DD-PBE0 on HSE06 geometries predicts that La on Zr's site next to Ta on Zr's site in monoclinic ZrO2 (P21/c) (charge +1, spin 1/2, about C1 symmetry, nucleus: Zr with 7 O at 2.01 to 2.71 Å, 2.71 Å from the atom with the most spin) (remark: not checked against measurements; a lower, rearranged state exists; the sign means little, as η is near 1) has a ⁹¹Zr quadrupole coupling constant CQ of -26.1 MHz.